SevenNet-0+D3(BJ) (machine-learned potential) run on Cs2Na2ZrSe4 in C222 (remark: without LO-TO splitting) finished: highest optical phonon frequency at Γ = 269 1/cm
r2SCAN run on Fe₅Ni₆Ge (iron nickel germanide) in Immm finished: density of states within about 0.4 eV of the Fermi energy = 0.604 states/eV per atom, spin polarization near the Fermi level = -48.11 %, largest atomic spin magnetic moment = 2.984 μB
r2SCAN run on intermetallic PdCu₂Li₂ in R3̄m finished: formation enthalpy = -0.2 eV atom⁻¹
evGW@r2SCAN run on CdPb₃Zn₂O₆ (cadmium lead zinc oxide) in Cmm2 finished: calculated lowest direct bandgap = 2.495 eV
r2SCANh run on SrCuCl4 in I4/mcm finished: largest atomic spin magnetic moment = 0.603 μB
PET-OMat-S (machine-learned potential) run on NbFe₃Te₄ (niobium iron telluride) in P4̄3m finished: frequency of the lowest Γ-point optical mode (negative values denote imaginary frequencies) = 23.25 1/cm
MACE-MPA-0 (machine-learned potential) run on intermetallic Ti₄FeAu₃ in P4/mmm finished: Voigt–Reuss–Hill shear modulus = 38.66 GPa, E_VRH = 105.8 GPa, elastic stiffness constant C11 = 165.7 GPa, elastic stiffness constant C12 = 102.4 GPa, elastic stiffness constant C13 = 125.4 GPa, elastic stiffness constant C33 = 183.0 GPa
r2SCAN run on intermetallic YMn₃Ga₉ in C2/m, uniaxial strain ε = -1.5% along [001] (remark: doubtful) finished: strain energy per atom = 1.091 meV atom⁻¹, uniaxial normal stress (compression negative) = -1.552 GPa
PET-OMat-S (machine-learned potential) run on Mn₂CuGaN (manganese copper gallium nitride) in P4/mmm (remark: not the ground state) finished: elastic stiffness constant C44 = 50.96 GPa, ν (Hill average) = 0.306, polycrystalline longitudinal sound velocity = 5.581 km/s, transverse elastic wave velocity in the polycrystal = 2.948 km/s, Debye temperature ΘD from the average sound velocity = 436.4 K
PET-OMat-S (machine-learned potential) run on CsGeTaS5 in P-1, at 2 GPa finished: volume per atom = 26 Å^3/atom
TM run on MgNb₂O₅ (magnesium niobium oxide) in Cmcm (remark: doubtful: it includes the strain energy of another functional's geometry) finished: formation enthalpy = -2.6 eV atom⁻¹
PBEsol run on BaMo₂O₁₁Se₂ in Cmc2₁, under biaxial strain of +2.25% in the (010) plane (remark: doubtful) finished: hole effective mass mh* harmonically averaged over directions = 4.026 m_e
PBEsol run on Mg₄SnSe₅ (magnesium tin selenide) in R3̄m, under +3.38% shear between [0001] and [112̄0] finished: hole effective mass mh* harmonically averaged over directions = 0.561 m_e, strain energy per atom = 3.318 meV atom⁻¹, shearing stress (τ) = 1.459 GPa
r2SCAN run on intermetallic TiTaRe₃ in Fmm2 finished: cell parameter a = 3.125 Å, unit-cell edge length b = 4.520 Å, lattice parameter c = 21.89 Å, theoretical density = 16.91 g/cc, avg. NN distance rNN = 2.672 Å, smallest first-neighbour distance of tantalum = 2.726 Å
PBEsol run on MoMnAs (molybdenum manganese arsenide) in P4̄3m finished: density of states within about 0.4 eV of the Fermi energy = 0.470 states/eV per atom, Voigt–Reuss–Hill shear modulus = 74.93 GPa, E_VRH = 199.3 GPa, largest normal-mode wavenumber at the simulation cell's Brillouin-zone center = 334.6 1/cm, configurational energy (F4̄3m ordering taken as zero) = 250.2 meV atom⁻¹, ν (Hill average) = 0.330
HSE06 run on intermetallic Rh₃AgCu₂Al₂ in Pmmm, uniaxial strain ε = -0.8% along [010] finished: density of states within about 0.2 eV of the Fermi energy = 0.208 states/eV per atom, strain energy per atom = 0.529 meV atom⁻¹, uniaxial normal stress (compression negative) = -1.773 GPa